According to GW (G0W0 from PBEsol), NiCu in No. 221 has a calculated band-gap energy of 0.00 eV.